Simulation summary

We ran rev-vdW-DF2 on adsorbed C2 on Mo(321) and found that its net Bader charge on the adsorbate is -1.53 e, its work function change on adsorption (one adsorbate per 1.11 nm²) is 0.14 eV and its highest harmonic wavenumber of the adsorbate is 1252 cm-1.
When butanal adsorbed on β-Si3N4(0001) with 6.0 F and 6.0 NH per nm² (non-dissociative adsorption, θ = 0.67 nm⁻²) is calculated with r²SCAN+rVV10, the net Bader charge on the adsorbate is 0.04 e and the vacuum level shift on adsorption is -0.68 eV.
When adsorbed CH$_3$N(C)CH on Ni(111) is calculated with rev-vdW-DF2, the net Bader charge on the adsorbate is -0.55 e, the work function change on adsorption (one adsorbate per 0.85 nm²) is -1.09 eV and the highest harmonic wavenumber of the adsorbate is 3057 cm-1.
When MoHCp2 adsorbed on Mo/Si-terminated tetragonal MoSi2(110) is calculated with rev-vdW-DF2, the net Bader charge on the adsorbate is -0.42 e, the work function change on adsorption (one adsorbate per 1.61 nm²) is -0.49 eV and the highest harmonic wavenumber of the adsorbate is 3154 cm-1.
We ran rev-vdW-DF2 on adsorbed CH$_3$C(N)NC(CH)O on Cu(111) and found that its net Bader charge on the adsorbate is -1.42 e, its work function change on adsorption (one adsorbate per 0.9 nm²) is 0.32 eV and its highest harmonic wavenumber of the adsorbate is 3058 cm-1.
We ran rev-vdW-DF2 on Al(hfac)I adsorbed on Al-terminated θ-CuAl2(001) (hfac: hexafluoroacetylacetonate) and found that its net Bader charge on the adsorbate is -2.50 e, its work function change on adsorption (one adsorbate per 1.83 nm²) is 0.52 eV and its highest harmonic wavenumber of the adsorbate is 3066 cm-1.
We ran r²SCAN+rVV10 on HfBr4 adsorbed on dried amorphous SiO2, with strained, exposed Si and 1.4 free OH per nm² (coverage 0.69 per nm², intact) (remark: one small patch, and a learned potential made the glass; the surface is metastable, as it has a lower form; at best metastable, as a reacted form is lower in r2SCAN+rVV10) and found that its net Bader charge on the adsorbate is 0.02 e and its vacuum level shift on adsorption is 0.23 eV.
We ran rev-vdW-DF2 on RuO on C-precovered Ru(0001) (3.9 C/nm²) (1.02 nm² surface supercell) (remark: the search may have missed a lower arrangement of the layer) and found that its net Bader charge on the adsorbate is 0.21 e, its work function change on adsorption is 0.36 eV and its highest harmonic wavenumber of the adsorbate is 929 cm-1.
When CH$_3$O on the silicon-terminated PtSi(011) surface, Miller index referred to axes b < a < c is calculated with rev-vdW-DF2, the net Bader charge on the adsorbate is -0.78 e, the work function change on adsorption (one adsorbate per 1.58 nm²) is -0.19 eV and the highest harmonic wavenumber of the adsorbate is 3031 cm-1.
When B$_2$H$_6$ on the bare Y$_2$O$_3$(111) surface, bixbyite structure (non-dissociative adsorption, θ = 0.52 nm⁻²) is calculated with r²SCAN+rVV10 (remark: at best metastable, as a reacted form is lower in r2SCAN+rVV10), the net Bader charge on the adsorbate is -0.06 e and the vacuum level shift on adsorption is -0.08 eV.
We ran r²SCAN+rVV10 on pyrrole adsorbed on a free monolayer of MoS2 (non-dissociative adsorption, θ = 0.72 nm⁻²) and found that its net Bader charge on the adsorbate is 0.06 e and its vacuum level shift on adsorption is -0.13 eV.
When COH adsorbed on Rh(211) is calculated with rev-vdW-DF2, the net Bader charge on the adsorbate is -0.20 e, the work function change on adsorption (one adsorbate per 1.07 nm²) is -0.16 eV and the highest harmonic wavenumber of the adsorbate is 3541 cm-1.
We ran rev-vdW-DF2 on Ni(CH3CH(CH2)NC(CH3)NCH(CH3)CH3)(iPr-amd) adsorbed on Al/Ni-terminated NiAl(110) (iPr-amd: N,N'-diisopropylacetamidinate) and found that its net Bader charge on the adsorbate is -2.32 e, its work function change on adsorption (one adsorbate per 1.64 nm²) is -1.62 eV and its highest harmonic wavenumber of the adsorbate is 3096 cm-1.
We ran r²SCAN+rVV10 on trifluoroacetylacetone (enol) adsorbed on amorphous HfO2 with 6.7 OH per nm² (non-dissociative adsorption, θ = 0.84 nm⁻²) (remark: one small patch, and a learned potential made the glass; at best metastable, as a reacted form is lower in r2SCAN+rVV10) and found that its net Bader charge on the adsorbate is -0.04 e and its vacuum level shift on adsorption is -0.03 eV.
We ran rev-vdW-DF2 on CH$_3$N(CH$_2$)CHCN(CH$_2$)CH$_3$ on Ni-terminated delta-Ni$_2$Si(100) (axes b < a < c) and found that its net Bader charge on the adsorbate is -0.26 e, its work function change on adsorption (one adsorbate per 1.05 nm²) is -1.20 eV and its highest harmonic wavenumber of the adsorbate is 3055 cm-1.
When HCl adsorbed on bare β-Ga2O3(010) (coverage 0.73 per nm², intact) is calculated with r²SCAN+rVV10 (remark: the surface is metastable, as it has a lower form; at best metastable, as a reacted form is lower in r2SCAN+rVV10), the net Bader charge on the adsorbate is 0.05 e and the vacuum level shift on adsorption is -0.37 eV.